Simulation summary

Within DFT-r2SCAN, B3 Er1 Mo1 in P2₁/m, no. 11 is found to have a mean Bader charge (Er) of 1.45 e, a mean Bader charge (Mo) of 0.69 e and a mean Bader charge (B) of -0.72 e.
Within DFT-r2SCAN, Al3 Pd1 Sc4 in P4/mmm, no. 123 is found to have a mean Bader charge (Sc) of 1.38 e, a mean Bader charge (Pd) of -1.77 e and a mean Bader charge (Al) of -1.25 e.
B4 Mg1 Ni4 in P4₂/n, no. 86 was studied in DFT-r2SCAN, where its mean Bader charge (Mg) equals 1.67 e, its mean Bader charge (Ni) equals -0.02 e and its mean Bader charge (B) equals -0.39 e.
Within r²SCAN+U+rVV10, BaMnSn2Br8 in P-1 is found to have a mean Bader charge (Ba) of 1.60 e, a mean Bader charge (Mn) of 1.35 e, a mean Bader charge (Sn) of 1.18 e and a mean Bader charge (Br) of -0.67 e.